{"compound": "SrCuO2", "space_group": "Cmcm", "method": "PBE", "distance from oxygen to the furthest atom in its first coordination sphere [angstrom]": 1.998}
{"compound": "MoW2O9", "space_group": "No. 65", "method": "PBE", "distance from oxygen to the furthest atom in its first coordination sphere [angstrom]": 1.918}
{"compound": "SnGeO4", "space_group": "No. 30", "system": "+1.5% biaxial strain in the (001) plane", "method": "r2SCAN", "distance from oxygen to the furthest atom in its first coordination sphere [angstrom]": 2.094, "lattice strain Δd/d0 of the (001) planes [%]": -1.310}
{"compound": "NbRuO4", "space_group": "No. 65", "system": "at 15 GPa", "method": "PBE", "distance from oxygen to the furthest atom in its first coordination sphere [angstrom]": 2.000, "change in cell volume [%]": -6.105}
{"compound": "orthorhombic VCuLiO4", "system": "-4.5% biaxial strain in the (010) plane", "method": "PBEsol", "distance from oxygen to the furthest atom in its first coordination sphere [angstrom]": 2.011}
{"compound": "ScYLa2Be4O10", "space_group": "No. 1", "system": "-1% uniaxial strain along [001]", "method": "PBEsol", "distance from oxygen to the furthest atom in its first coordination sphere [angstrom]": 1.683, "average transverse strain [%]": 0.155}
{"compound": "SnSi2O6", "space_group": "No. 15", "system": "+1% biaxial strain in the (100) plane", "method": "PBEsol", "distance from oxygen to the furthest atom in its first coordination sphere [angstrom]": 1.682, "lattice strain Δd/d0 of the (100) planes [%]": -0.659}
{"compound": "CuMnO2", "space_group": "P-1", "system": "at 2.5 GPa", "method": "PBEsol", "distance from oxygen to the furthest atom in its first coordination sphere [angstrom]": 1.923, "change in cell volume [%]": -2.259}